DFT results

At the LDA level, Ba3SrFe2Se9 (P3m1) (at 6 GPa) (remark: not the ground state) shows a magnetic moment of 0.04 μB per atom.
According to r²SCAN, GeV5C5Sn (Pmm2) has a magnetic moment of 0.27 μB per atom.